Computed values

Within LAK on r2SCAN geometries, an O atom (bonded to 1 In, 1 Ga and 1 Zn; 3.74 Å from the defect) at interstitial H (charge +1; as a hydroxyl; nearest metals Zn at 2.4 Å, Ga at 2.5 Å, Ga at 2.5 Å, In at 2.6 Å and In at 3.0 Å) in InGaZnO4 in a low-density amorphous state at 5.53 g/cm³ (remark: such values missed their lab check; a learned potential made the glass) is found to have a quadrupole coupling C_Q of ¹⁷O of 5.26 MHz.